r2SCAN+rVV10 predicts that a Cu self-adatom on Cu(111) with 25 at.% Ge in the outermost layer (remark: not checked against measurements; the added element's arrangement is assumed) has a hopping diffusion barrier E_hop along the lowest-barrier direction of 0.108 eV.
r2SCAN ΔSCF gives an interstitial oxygen atom neighboring an interstitial oxygen atom in 4H-SiC (4H polytype, charge -2, atom: Si with 2 O at 1.63 to 1.77 Å and 3 C at 1.88 to 2.00 Å, 1.6 Å from the defect) (remark: such values missed their lab check; the frozen core may make Si's shifts 10 to 20% too large) a Si 2p core-level shift relative to the same site in the perfect crystal of -0.65 eV, a Si 2p BE shift referenced to the mean over Si sites in the pristine host of -0.63 eV, an initial-state contribution to the Si 2p core-level shift relative to the same site in the perfect crystal of -0.77 eV and a screening contribution to the Si 2p binding-energy shift with respect to the corresponding site in the pristine crystal of 0.12 eV.
optB88-vdW//rev-vdW-DF2 gives SiClF3 adsorbed on Si-terminated PtSi(011) (axes b < a < c) (remark: the same calculation in rev-vdW-DF2 missed its lab check) an adsorption energy, with more negative values meaning stronger binding of -0.37 eV and a formation energy relative to HF(g), SiH4(g), HCl(g) and H2(g) of -5.19 eV.
r2SCAN+rVV10 gives Ag(111) + 6.9 I/nm² (adsorbed on the bare surface) (0.86 nm² supercell) (remark: a rebuilt layer, which a real surface needn't reach) a ⟨q_Bader⟩, added I, CN_Ag = 5 of -0.29 e and a d(I-Ag), mean for added I bonded to 5 Ag of 3.047 Å.
r2SCAN predicts that F interstitial in amorphous In-Ga-O (In:Ga = 2:1) (defect charge -1, fluoride anion with one Ga–F bond of 2.05 Å and two In–F bonds of 2.17 and 2.59 Å) (remark: a learned potential made the glass) has a highest harmonic LVM wavenumber of the defect in a rigid host of 404 1/cm and a Bader charge of that F of -0.81 e.
transition-state theory on r2SCAN+rVV10 predicts that the reaction O-H* + Hf(NMe2)4 → O-Hf(NMe2)3* + HNMe2 (Hf(NMe2)4 = tetrakis(dimethylamido)hafnium) at a full inhibitor layer of (dimethylamino)trimethylsilane (bound by SiMe3(NMe2) + H* → SiC3H9* + C2H7N; 2.7 per nm²) on amorphous MoO3 with 4.1 OH/nm² (model of the native oxide on Mo) (A = 1.46 nm², P = 10 Pa) (remark: not checked against measurements; a surface atom is drawn up, over an unknown barrier; from a constrained structure, not a true saddle; may be too low, as electrons probably enter the slab's coarsely sampled conduction band; one patch of a glass that a learned potential made; the top may be a constrained point on the way into the layer; with estimated vibrations) has an Arrhenius activation energy referenced to the adsorbed state at 250 °C of 0.75 eV, a log10 of the prefactor of the reaction from the adsorbed state in s⁻¹ at 250 °C of 11.8, a log10 of the rate constant from the adsorbed state in s⁻¹ at 250 °C of 4.5, a log10(k_−1/s⁻¹) for the reverse step at 250 °C of -1.2 and a log10 of the reaction probability at 250 °C of -7.9.
PBEsol + Boltzmann transport with electron-phonon scattering predicts that rhombohedral Ba2N [R-3m] (remark: the same calculation in r2SCAN missed its lab check; without dispersion, so weakly bound layers or chains may lie too far apart) has an a-axis phonon-limited resistivity at 295 K of 80.5 μΩ-cm, a c-axis phonon-limited resistivity at 295 K of 505 μΩ-cm, a phonon-limited resistivity 3/Tr(σ) at 295 K of 112 μΩ-cm and an electron mean free path λ at 295 K, from the ρλ product and the phonon-limited resistivity of 2.39 nm.
r2SCAN gives an interstitial boron atom in zincblende SiGe [F-43m] (an ordered alloy, charge -1, Cs symmetry, local vibrational mode: the 4th highest of 5 found about its light atoms, in a phonon gap) (remark: its lab check passed, but had no case like this; the defect has a further local mode, which wasn't calculated; may depend on the cell's size and k-points) a ν_harm of 275 1/cm and a mode wavenumber in the harmonic approximation (defect B as B-10 rather than B-11) of 277 1/cm.
HISS predicts that near-interfacial oxygen vacancy in the Si4O5N2/Si(001) system (0.3 Å into the amorphous Si4O5N2 from interface 1, total charge 0, reaction: Si-Si + HCl → Si-Cl + H-Si) (remark: one path at one site in one model; not checked against measurements) has a ΔE_IS vs. neutral site + HCl(g) of -0.03 eV, a transition-state energy relative to the isolated neutral site and gas-phase HCl of 1.83 eV and an E_FS relative to neutral site + HCl(g) of -0.12 eV.
LAK + Boltzmann transport with a constant mean free path gives Sr3Sn5 [Cmcm] (r2SCAN structure, axes b < a < c) (remark: the same calculation in r2SCAN missed its lab check) an ordinary R_H at 295 K (H ∥ a, low-field limit, negative if electron-like) of 3.25 ×10⁻¹⁰ m³/C, an initial slope dρ_H/dB of the ordinary Hall resistivity for B ∥ b at 295 K (negative if electron-like) of 1.50 ×10⁻¹⁰ m³/C, a R_H (ordinary, B → 0, B ∥ c, T = 295 K, negative if electron-like) of 0.172 ×10⁻¹⁰ m³/C and an ordinary R_H at 295 K (low-field limit, directional average, negative if electron-like) of 1.64 ×10⁻¹⁰ m³/C.
r2SCAN predicts that N on O's site in amorphous In-Zn oxide (In:Zn = 2:1) (charge 0, with N bonded to Zn at 2.09 Å, In at 2.18 Å, In at 2.20 Å, In at 2.21 Å) (remark: a learned potential made the glass) has a Bader charge of that N of -1.22 e.
LC-ωPBE-D3(BJ)/SMD//B3LYP-D4 gives the combined attack of HF and H3O⁺ on an Y(OH)2(H2O)-OY(OH)2(H2O) cluster representing Y2O3 with Y–O bond rupture in aqueous medium (microsolvated by 3 additional H2O, c(preassociated etchant) = 1 mol/L, entering ligand first adds to the metal center) (remark: this method missed its lab check; rough, as its top isn't a saddle; the metal has fewer neighbors than in many solids, so may react far more easily than its film; the metal may hold too few waters; ωB97M-V's barriers on metals are below measured ones; forms with a further bridge, which can be much lower, were left out) an activation free energy at 25 °C (largest rise from the reactants or any earlier minimum) of 35.4 kJ mol⁻¹ and a log10 of the Eyring rate constant per bond (s⁻¹) at 25 °C and 1 M preassociated etchant of 6.6.
ωB97M-V//PBE0-D3(BJ) in PySCF predicts that the gas-phase reaction Cu(dmap) → Cu + dmap (dmap: 1-dimethylamino-2-propoxo) (remark: not checked against measurements) has a bond-breaking enthalpy at 298 K of 303.2 kJ mol⁻¹.
r2SCAN gives the 24 Ga atoms in amorphous phase of InGaZnO4 (3 K/ps quench) (quenched structure 4, no defects) (remark: not checked against measurements; a learned potential made the glass) a mean Ga 1s core-level binding-energy shift in the initial-state approximation for the 17 sites bonded to 4 O, with respect to the mean of all Ga sites of -0.07 eV and a mean Ga 1s core-level binding-energy shift in the initial-state approximation for the 7 sites bonded to 5 O, with respect to the mean of all Ga sites of 0.17 eV.
harmonic transition-state theory on optB88-vdW//rev-vdW-DF2 gives the loss of one I atom from adsorbed MoI2 to the Mo(110) surface, leaving MoI* and I*, at a nitrogen precoverage of 10.7 atoms per nm² (supercell area of 1.12 nm²) (remark: the same calculation in rev-vdW-DF2 missed its lab check on clean surfaces' barriers; the surface itself rearranges; the layer has a lower arrangement that the search missed; the barrier may be too high, as the path starts above the reactants' lowest state; the layer rearranges into a higher form than its reference, and a lower one may exist) a log10(k_f/s⁻¹) at 200 °C of -4.5, a log10(k_f/s⁻¹) at 300 °C of -1.6 and a log10(k_f/s⁻¹) at 400 °C of 0.5.
HSE06+rVV10 on r2SCAN+rVV10 geometries gives one Co atom on free-standing monolayer 1T-PtS2 with one S vacancy in the upper face (where it lands from above, in a periodic sheet of 47 atoms) a HOMO energy referenced to vacuum at the atom-bearing face of -6.58 eV and a lowest unoccupied molecular orbital (LUMO) energy with respect to the vacuum on the atom's side of the sheet of -4.67 eV.
HSE06 predicts that a Hf atom (bonded to 6 O at 1.95 to 2.58 Å; 5.7 Å into the amorphous HfO2 from the interface) in a stack of HfO2-covered GaAs(110) (remark: one small model of the interface) has a ground-state intrinsic atomic orbital (IAO) charge on the hafnium atom of 1.53 e.
r2SCAN-D4//ωB97X-D3(BJ) predicts that the gas-phase dissociative electron attachment e⁻ + Cu(acac)(OH2) → Cu(acac)⁻ + H2O (acac: acetylacetonato) (remark: not checked against measurements) has a thermodynamic energy threshold E_thr at 0 K of 0.27 eV.
rev-vdW-DF2 gives B in place of one Ti atom in the top plane of the Si/Ti-terminated C54-TiSi2(131) surface (c > b > a cell setting, B does not stay on the site when relaxed) (remark: this method missed its lab check on pure metals; metastable, as the impurity lies lower away from the site) a formation energy of substitutional B at the Ti site relative to BH3(g) − 3/2 H2(g) and Ti(s) of 1.38 eV.
r2SCAN+rVV10 gives the band of the bend of OH bonded to Si (mixed with the Si-O stretch of OH bonded to Si; motion of the slab's own bonds; the higher in wavenumber of 2 such; one mode per cell) at the reacting site before the step O-H* + SiH2I2 → O-SiH2I* + HI on amorphous SiO2 surface carrying 4.1 × 10¹⁴ OH/cm² (1.5 nm² surface cell) (remark: one small patch, and a learned potential made the glass; less sure, as it couples to atoms that were held) a contribution of the assigned motion to the band of 61 %.
r2SCAN gives an In atom (bonded to 6 O at 2.13 to 2.42 Å) in amorphous In-Ga oxide (In:Ga = 1:1) (defect-free, quenched sample 3) (remark: such values missed their lab check, which had only other elements; a learned potential made the glass) a C_Q(¹¹⁵In) of 149 MHz and a η (EFG) of 0.89.
HSE06 predicts that an interstitial hydrogen atom neighboring a lithium-on-aluminum substitution in wurtzite AlN [P63mc] (most stable configuration of each charge state) (remark: not checked against measurements) has a change in defect formation energy at -1.5% volumetric strain under hydrostatic deformation, charge state -1, Fermi level at the VBM of 102 meV, a change in defect formation energy at +1.5% volumetric strain under hydrostatic deformation, charge state -1, Fermi level at the VBM of -109 meV, a ΔE_form (-2% biaxial strain, (001) plane, q = -1, E_F at VBM) of 356 meV, a ΔE_form (+2% biaxial strain, (001) plane, q = -1, E_F at VBM) of -409 meV, a change in defect formation energy at -1% strain under uniaxial stress along [100] for charge state -1, most favorable orientation, Fermi level at the VBM of 69 meV and a change in defect formation energy at +1% strain under uniaxial stress along [100] for charge state -1, most favorable orientation, Fermi level at the VBM of -74 meV.
PBE0-D3(BJ)//ωB97X-D3(BJ) gives H⁺ fragment ion production via e⁻ + RhH(CO)2 → Rh(CO)2 + H⁺ + 2e⁻ in the gas phase (remark: not checked against measurements) a thermodynamic energy threshold E_thr at 0 K of 16.42 eV.
r2SCAN gives the asymmetric 52.2° grain boundary (3 -4 0)/(2 -11 10) (Σ75) in L12 Al3Sc an excess volume per unit area of 0.44 Å, a shortest Al-Al contact of 2.51 Å, a nearest-neighbor Al-Sc distance (shortest) of 2.67 Å and a shortest Sc-Sc contact of 3.15 Å.